When the reaction O-H* + MoCp2H2 → O-MoH(C5H5)2* + H2 (MoCp2H2 = bis(cyclopentadienyl)dihydridomolybdenum) at a full inhibitor layer of bis(dimethylamino)dimethylsilane (bound by SiMe2(NMe2)2 + H* → SiC4H12N* + C2H7N; 2.1 per nm²) on a-SiO2 (4.1 OH/nm²) (10 Pa gas pressure, 1.45 nm² cell) is calculated with transition-state theory on optB88-vdW//r2SCAN+rVV10 (remark: not checked against measurements; one patch of a glass that a learned potential made; the separated products may be too high; the slab has a lower form; with estimated vibrations), the Arrhenius activation energy for product desorption into the gas phase at 250 °C is 0.13 eV and the log10 of the desorption rate constant of the gaseous product in s⁻¹ at 250 °C is 11.0. We ran DD-r2SCAN on a Ga_N center in gallium mononitride (total magnetic moment 2 μB for q = 0 and 1 μB for q = -1) (remark: from an extrapolated curve; such barriers missed their lab check, and real ones can be far lower) and found that its classical electron-capture energy barrier from the crossing of the configuration-coordinate curves, initial charge 0 is 0.04 eV. We ran DFT (PBEsol) on the CsCl-type RuAl(110) / about 5 Å of melt-quenched TaN / CsCl-type RuAl(110) junction (lowest-energy of 3 small samples, layers listed bottom to top, close-packed rows parallel) (remark: the same calculation in r2SCAN missed its lab check; a learned potential made the glass; the film has reacted with the leads) and found that its rigid-separation work at the weakest cleavage plane is 4.68 J m-2, its relaxed W_sep at the weakest rigid cut is 3.73 J m-2, its rigid work of separation (between the lower RuAl and the TaN) is 4.68 J/m² and its rigid work of separation (between the TaN and the upper RuAl) is 5.04 J/m². When CH3I adsorbed on the (110) facet of Al3Ta with Al as the terminating layer is calculated with RPBE//rev-vdW-DF2 (remark: the same calculation in rev-vdW-DF2 missed its lab check), the Ead (negative = bound) is -0.04 eV and the formation energy relative to CH4(g), HI(g) and H2(g) is 0.70 eV. When a C atom (bonded to 2 H, C and S) of intact adsorbed BuSH on bare TiSi2 (001) substrate (C54 phase) (at a coverage of 0.64/nm²) is calculated with PBEsol ΔSCF on r2SCAN+rVV10 geometries (remark: its lab check passed, but had no case like this; the thin slab distorts; the surface is metastable, as it has a lower form), the binding energy Eb of the carbon 1s level with respect to the Fermi energy after calibration to one experimental line is 285.68 eV. We ran r2SCAN on r2SCAN+rVV10 geometries on a C atom (bonded to O and W, and to Si of the surface) of intact adsorbed W(CO)6 on clean Si(100)-p(2×2) surface with asymmetric dimers (at a coverage of 0.85/nm²) (remark: at best metastable, as a reacted form is lower; less sure, as electrons probably drifted into a level that the hole pulls down) and found that its final-state Bader charge of C, including the core-hole charge is -0.58 e and its change in adsorbate Bader electron population from the ground state to the core-hole state (overestimates electron transfer) is 0.45. When the gas-phase dissociation CHF2CF2⁺ → CHF2 + CF2⁺ (parent molecule: 1,1,2,2-tetrafluoroethyl radical) is calculated with ωB97M-V//ωB97X-D3(BJ) (remark: not checked against measurements), the dissociation energy at 0 K is 4.87 eV. When HfCl4 adsorbed on a full inhibitor layer of bis(dimethylamino)dimethylsilane (bound by SiMe2(NMe2)2 → SiC4H12N* + C2H6N*; 1.3 per nm²) on W(110) (clean surface) (1.48 nm² surface unit cell) is calculated with r2SCAN+rVV10 (remark: it binds more strongly between the inhibitors), the shortest distance from the molecule's Hf to an inhibitor's H is 2.96 angstrom, the z-position of the precursor Hf relative to the top heavy atom of the undisturbed layer is 2.7 angstrom and the net QTAIM (Bader) charge of the adsorbed species is -0.02 e. We ran DFT (r2SCAN) on an O atom (bonded to 2 Ga and 1 Zn; 2.82 Å from the defect) (the lower in coupling of 2 such) at an O vacancy (charge 0; the missing O was bonded to 1 In, 1 Ga and 1 Zn; nearest metals Ga at 1.5 Å, In at 1.9 Å, Zn at 2.2 Å, Ga at 3.3 Å and Ga at 3.4 Å) in low-density a-InGaZnO4 (ρ = 4.75 g/cm³) (remark: such values missed their lab check; a learned potential made the glass) and found that its ¹⁷O NMR quadrupolar coupling parameter C_Q is -4.13 MHz and its η (EFG) is 0.81. We ran rev-vdW-DF2 on the reaction Mo((CH3)3CN)* → Mo* + (CH3)3CN* on Mo(110) precovered with 10.7 O per nm² (1.12 nm² surface supercell) (remark: this method missed its lab check on clean surfaces' barriers; the layer rearranges into a higher form than its reference, and a lower one may exist; the layer has a lower arrangement that the search missed; no saddle, and the path may rise further) and found that its energy barrier of the proposed pathway from the adsorbed reactant is 0.30 eV. We ran RPBE on rescaled r2SCAN geometries on a freestanding (112) thin film (t = 1.09 nm) of tantalum monophosphide [I4_1md] ([1-10] transport at 300 K, 10 atomic planes, top and bottom surfaces differ, upper one terminated by Ta) (remark: not checked against measurements; functionals differ widely on its moments) and found that its Sharvin conductance per width GSh/W at a Fermi-level offset of -0.2 eV is 3.05 G₀/nm, its Sharvin conductance per width GSh/W at a Fermi-level offset of -0.1 eV is 3.40 G₀/nm, its Sharvin conductance per width GSh/W at a Fermi-level offset of +0.1 eV is 3.07 G₀/nm and its Sharvin conductance per width GSh/W at a Fermi-level offset of +0.2 eV is 2.44 G₀/nm. We ran B3LYP-D4/C-PCM with no outer waters on the uncharged aqueous species [MnCl(OH)(H2O)4] (sextet state, octahedral geometry) (remark: a structure keeps a stray imaginary mode) and found that its d(O–H) of the most positively charged hydrogen is 0.971 angstrom, its vibrational zero-point energy is 283.8 kJ mol⁻¹ and its CN of Mn is 6.